Computed values

ωB97X-D3(BJ) run on reactant complex of the gas-phase ligand exchange Ir(cod)Cp + AlH3 → IrH(cod) + AlH2Cp, singlet; cod: 1,5-cyclooctadiene finished: r_Al–C (bond formed during the reaction) = 2.85 Å, Mayer bond order for the aluminum–carbon bond established in the course of the reaction = 0.09
ωB97X-D3(BJ) run on transition state of the gas-phase protolysis Al(CH3CH(CH3)O)(CH3)2 + N2H4 → Al(CH3CH(CH3)O)(NH2NH)(CH3) + CH4, singlet pathway finished: distance between the Al and C atoms of the bond being broken = 2.18 Å, Mayer bond order (MBO) of the Al–C bond being broken = 0.59, distance between the H and N atoms of the bond being broken = 1.35 Å, Mayer bond order (MBO) of the H–N bond being broken = 0.37, distance between the Al and N atoms of the bond being made = 1.90 Å, Mayer's bond order for the nascent aluminum-nitrogen bond = 0.80
ωB97X-D3(BJ) run on the reactant complex of the gas-phase ligand exchange Ga(C2H5)2(CH3) + Al(CH3)3 → Ga(C2H5)(CH3)2 + Al(C2H5)(CH3)2, singlet finished: r_Al–C (bond formed during the reaction) = 3.69 Å, Mayer bond order for the aluminum–carbon bond established in the course of the reaction = 0.00